* tantalum tungsten vanadium telluride (Ta<sub>2</sub>WVTe<sub>8</sub>) (P3m1, #156): HSE computed bandgap 0.00 eV